Calculations on a gain peak (mostly the antisymmetric deformation of CH3 bonded to C) in the infrared difference spectrum (after less before, reacting groups only, field normal to the surface, 20 cm-1 line width) of the step O-H* + Si(nPr)Cl3 → O-Si(nPr)Cl2* + HCl on amorphous SiO2 with 4.1 OH per nm² (1.5 nm² cell) with r²SCAN+rVV10 (remark: such values missed their lab check in r2SCAN+rVV10; one small patch, and a learned potential made the glass; the product may have lower forms) yield a ν̃_harm of 1488 1/cm.
Calculations on the band of the Ge-H stretch of GeH bonded to Ge and two Si (one mode per cell) at the reacting site after the step Si2H6(g) → Si2H5* + H* (at two bonded surface atoms (bare Ge and bare Ge)) on otherwise H-passivated (110) surface of Si (A_cell = 1.3 nm²) with r²SCAN+rVV10 (remark: the product may have lower forms) yield a ν̃_harm of 2054 1/cm, a Morse-estimated fundamental ν01 of 1972 1/cm and an ω_harm (D in place of H) of 1462 1/cm.